Simulation summary

With r2SCAN meta-GGA, we obtain for an In atom (with a share of the trapped electrons; neighbours O at 2.20 and 2.35 Å; nearest metal Zn at 3.32 Å; 3.19 Å from the defect) at interstitial H (charge -1; as a hydroxyl; nearest metals Ga at 2.5 Å, Zn at 2.5 Å, Ga at 2.9 Å, Zn at 2.9 Å and Zn at 3.2 Å) in low-density amorphous structure of InGaZnO$_4$ at 4.75 grams per cubic centimetre (remark: a learned potential made the glass; metals trap two of the electrons, and in HSE06 such forms are almost never as stable as charge +1; includes a lasting rearrangement of the glass) a gain of s electrons in the atom's sphere (relative to the same atom without the defect) of 0.44.